First-principles data

Q: What does r2SCAN give for thortveitite (scandium pyrosilicate) (space group C2/m) (remark: without LO-TO splitting)?
A: The highest Γ-point phonon frequency is 1159 1/cm.

Q: What does r2SCAN give for orthorhombic YLu₇O₁₂ (space group I2₁2₁2₁) (300 K)?
A: The median mean free path of heat carriers is 150 nm, the median velocity of the phonons responsible for heat conduction is 2.6 km s⁻¹ and the median lifetime of heat-carrying phonons is 52 ps.